Computed values

Fe₃AlN₄ [R3m], neutral Al monovacancy, 32-atom cell
functional: PBEsol
remark: doubtful
net spin magnetisation per cell: 1.975 μB
maximum site-projected spin moment: 0.379 μB

Ca₄Ag₂ZnGa [R-3m]
functional: PBEsol
DOS within ~0.4 eV of EF: 0.638 states/eV per atom

HfTa₂Ge₂ [P4/mbm], (100) surface, 10.4 Å film
functional: r2SCAN+SOC
remark: doubtful: it includes the strain energy of another functional's geometry
specific surface energy: 2.38 J m⁻²

K₂Al₂Se₃S [P1]
functional: PET-OMat-S (machine-learned potential)
atomic volume: 30.7 Å³ per atom

InGa₄Al₂As₇ [R3m], neutral Ga monovacancy (site 3 of 4), 42-atom cell
functional: PBE0
remark: doubtful: the run may have ended in a false, metastable or unconverged electronic or spin state
calculated widest gap in the density of states around EF: 0.331 eV
calculated HOMO-LUMO gap: 0.000 eV
net spin magnetisation per cell: 0.000 μB
maximum site-projected spin moment: 0.196 μB

Rb₂In₂As₂O [C2/m]
functional: LDA
calculated widest gap in the density of states around EF: 0.626 eV
calculated HOMO-LUMO gap: 0.626 eV

Pt₂Ni₃Cu₅ [P-6m2]
functional: PBEsol
formation energy: 0.02 eV atom⁻¹

La₂Ag₄ZnGa₃ [P-4m2], neutral Ga monovacancy (4-fold site), 30-atom cell, from the pure elements
functional: HSE06
remark: doubtful: it includes the strain energy of another functional's geometry
formation energy: 1.28 eV

Ba2Zn6Sn3 [P31m], La substituting for Ba, 1 in 6
functional: r2SCAN
energy of substitution: -0.39 eV

Mn6CN2 [P-31m], (11-20) surface, 9.4 Å film
functional: r2SCAN
DOS within ~0.2 eV of EF: 0.430 states/eV per atom
spin polarisation in the vicinity of the Fermi level: 7.38 %
maximum site-projected spin moment: 3.465 μB

CsCNSe [Pnma]
functional: BLYP
remark: doubtful: it includes the strain energy of another functional's geometry
formation energy: -0.49 eV atom⁻¹

U₂AsN₂ [P-3m1], neutral As monovacancy, 30-atom cell
functional: PBEsol
average outward displacement of the defect's nearest neighbors: 0.061 Å
largest host-atom relaxation distance: 0.062 Å

Ba2As5P [Cm]
functional: PBEsol
speed of sound (shear waves, polycrystal): 2.032 km/s
Debye temperature derived from elastic moduli: 225.9 K

Cs2MgI4 [I4/mmm], (100) surface, 5.8 Å film
functional: PBEsol+D3
ionization potential (IP): 5.14 eV

Pd₆NiAg₂Sn₃ [C2/m]
functional: vdW-DF-C09
remark: doubtful: the average over energy may be far from the value at the Fermi level itself, and can even change the other way
DOS within ~0.4 eV of EF: 0.438 states/eV per atom

In₃GaP₃As [Amm2], Zn on the Ga site, 1 in 4
functional: HSE06
calculated widest gap in the density of states around EF: 1.226 eV
calculated HOMO-LUMO gap: 0.000 eV